Na3Ag3As2 (R-3m), +3.6% uniaxial strain along [1-100] by TASK → theoretical direct band gap 1.388 eV
Ga5Al3TeSe7 (P3m1), 6 GPa by HSEsol → theoretical bandgap 0.61 eV
BaSrAs2O6 (Cm) by DFT (LDA) → harmonic mean of the directional hole effective masses 0.963 m₀
YMn3Ga9 (C2/m) by DFT (PBEsol) → a-axis lattice constant 5.085 Å, cell length b 12.48 Å, c lattice constant 6.621 Å, D_calc 7.486 g/cm^3, avg. NN distance rNN 2.554 Å, cell angle beta (conventional cell) 111.5 degrees